Crystal; System; Theory; Remark; 0/-1 CTL referenced to the 4H-SiC VBM [eV]; -1/-2 CTL referenced to the 4H-SiC VBM [eV]
Sb on the Si site of a Si dangling bond with back bonds to two C and one N, near the interface of nitrided SiO2 on (11-20) 4H-SiC; interface 2, 0.7 Å inside the 4H-SiC; TASK; "one site in one model; one charge is only metastable; the same calculation in HSE06 missed its lab check"; 3.73; 3.81